r2SCAN+U+rVV10 gives RbCoPuCl6 (C2) a formation energy of -1.89 eV per atom. r2SCAN+U+rVV10 predicts that CsBiFeCl6 (C2) has a conduction-band effective mass 3° off the bc-plane normal of 9.7 m0. DFT-r2SCAN predicts that orthorhombic O₁₂P₂WZr₂ has a theoretical band-gap energy of 4.19 eV. DFT-r2SCAN predicts that Sr2Rh4Sb3 (Cmce) has a principal EFG component V_zz at the Sr site of 3.34 ×10²¹ V/m², a Sr-site field-gradient asymmetry parameter of 0.17, a magnitude of the Sr quadrupole coupling constant of 24.6 MHz and a highest NQR transition frequency for Sr of 4.10 MHz. r2SCAN+rVV10 gives C24H38N6O4P2PdS4 (P-1) a cell volume per atom of 10.1 Å^3/atom. DFT-r2SCAN predicts that CoGeNd (P4/nmm) has a reflectance (λ = 450 nm) of 41 %, a reflectance (λ = 550 nm) of 40 %, a reflectance (λ = 633 nm) of 44 % and a reflectance (λ = 650 nm) of 45 %. DFT-r2SCAN gives F₆MgTi (R3̄) a shear modulus G of 31.4 GPa, an E of 58.1 GPa, a Poisson's coefficient ν of -0.07, a ρ of 2.92 g cm⁻³, a B of 12.4 GPa and a universal elastic anisotropy (A_U) of 3.2. DFT-r2SCAN gives CoNi₆Ta (P4/mmm) a N(E_F) including spin-orbit coupling of 0.74 per eV per atom and a cohesive energy with SOC of 5.07 eV per atom. DFT-r2SCAN gives Ni2TaAl (P63/mmc) a small-sphere absorption in water over the 400–700 nm range of 8.1 μm²/μm³ and a small-sphere absorption in water over the 700–1350 nm range of 4.0 μm²/μm³. DFT-r2SCAN predicts that L11 PtCu (R-3m) has a plasma energy of 7.23 eV, a r.m.s. Fermi speed of 8.59 ×10⁵ m/s, an electrical resistivity times electron MFP of 8.25 ×10⁻¹⁶ Ω m², an ω_p,min of 5.06 eV, a ħω_p (max) of 8.10 eV and an electrical resistivity times electron mean free path (ρ·λ) for transport along the best axis of 6.69 ×10⁻¹⁶ Ω m². DFT-r2SCAN gives In₃Ni₅Sn₂ (Cmcm) a plasma energy of 4.33 eV, a r.m.s. Fermi speed of 5.39 ×10⁵ m/s, an electrical resistivity times electron MFP of 14.9 ×10⁻¹⁶ Ω m², an ω_p,min of 3.40 eV, a ħω_p (max) of 5.62 eV and an electrical resistivity times electron mean free path (ρ·λ) for transport along the best axis of 9.78 ×10⁻¹⁶ Ω m². DFT-r2SCAN predicts that Sr8Ga2Sn (C2/m) has a principal EFG component V_zz at the Ga site of -4.35 ×10²¹ V/m², a Ga-site field-gradient asymmetry parameter of 0.78, a magnitude of the Ga quadrupole coupling constant of 18.0 MHz, a highest NQR transition frequency for Ga of 9.86 MHz, a principal EFG component V_zz at the Sn site of 7.63 ×10²¹ V/m² and a Sn-site field-gradient asymmetry parameter of 0.03. r2SCAN+rVV10 gives TaPtTe5 (Cmcm) a principal EFG component V_zz at the Ta site of -10.8 ×10²¹ V/m², a Ta-site field-gradient asymmetry parameter of 0.27, a magnitude of the Ta quadrupole coupling constant of 828 MHz and a highest NQR transition frequency for Ta of 176 MHz. DFT-r2SCAN predicts that LaMgNi2Zn2 (P-3m1) (remark: metallic, and in good metals electrons carry most of the heat) has a Pugh's ratio B/G of 2.44, a compressional wave velocity of 4.51 km s⁻¹, a transverse sound velocity of 2.32 km s⁻¹, a mean sound velocity v_m of 2.60 km s⁻¹, a Debye temperature T_D of 297 K and a minimum lattice thermal conductivity κ_min of 0.75 W/m-K. r2SCAN+U gives Li₂NiO₈W₂ (P1̄) an electron DOS mass m_de of 8.5 m0, a 300 K effective density of conduction-band states N_C of 6.2e+20 cm⁻³, a ΔE to next CB (same spin) of 0.02 eV, a hole effective mass m_h* of 2.6 m0, a density of states effective mass of holes of 5.1 m0 and a valence band effective density of states N_v at room temperature of 2.9e+20 cm⁻³. DFT-r2SCAN predicts that Cu₄F₅O (Pmn2₁) has a μ_0M of 0.30 T and a spin polarization at E_F of -100 %. r2SCAN+rVV10 predicts that LaPdSb (P6₃mc) has a bulk modulus of 86 GPa. r2SCAN+U gives CoGeO₆Tl₂ (R3) a maximum integrated spin magnetization within an atomic sphere of 2.61 Bohr magnetons. DFT-r2SCAN gives CoNi2Pt (P4/mmm) a maximum ρλ over the transport axes of 6.95 ×10⁻¹⁶ Ω m² and a spin polarization P of the electric current of 42 %. r2SCAN+rVV10 predicts that BiBr₆Cs₂Cu (Fm3̄m) has a ⟨q_Bader⟩(Cs) of 0.86 e, a ⟨q_Bader⟩(Bi) of 1.43 e, a ⟨q_Bader⟩(Cu) of 0.66 e and a ⟨q_Bader⟩(Br) of -0.63 e. r2SCAN+rVV10 gives C₈H₁₀ClNO₃ (P1̄) a shortest H–O bond length of 0.97 Å, a shortest H–N bond length of 1.05 Å, a shortest C–H bond length of 1.08 Å, a shortest C–O bond length of 1.22 Å, a minimum C–C interatomic distance of 1.34 Å and a shortest H–Cl bond length of 2.07 Å. DFT-r2SCAN gives La3Mg2RuO9 (P21/c) an electron effective mass along the a axis of 6.4 m0. r2SCAN+U gives ClCs₂I₅Pu (Cm) an average Bader volume of Cs of 42.8 Å³, an average Bader volume of Pu of 20.4 Å³, an average Bader volume of I of 54.0 Å³ and an average Bader volume of Cl of 38.5 Å³. DFT-r2SCAN predicts that BiInO₆Te (P3̄1c) has a bismuth 6s occupation number per atom of 1.8, an occupied Bi 6s band center relative to the valence band maximum of -8.28 eV, a bismuth 6p occupation number per atom of 1.2, an occupied Bi 6p band center relative to the valence band maximum of -4.19 eV, an indium 5s occupation number per atom of 0.5 and an occupied In 5s band center relative to the valence band maximum of -5.48 eV.